DFT results

[DFT-r2SCAN] wurtzite aluminium nitride [P6_3mc, no. 186], Mn_Al center, charge +2, 2 unpaired electrons: separation between the manganese atom and each of its 3 nearest nitrogen atoms = 1.81 Å, longitudinal force constant ΦL(Mn–N) for the 3 N atoms nearest to Mn = 13.4 eV/Å², 4th shortest Mn–N interatomic distance = 1.82 Å, k_stretch(Mn–N) for the 4th nearest N = 12.3 eV/Å²